NaLi2Ag2F5 in Imm2 by vdW-DF (remark: doubtful: the cell and its end members may not have kept one structure) → mixing enthalpy with respect to Immm Na3Ag2F5 and Immm Li3Ag2F5 20.24 meV/atom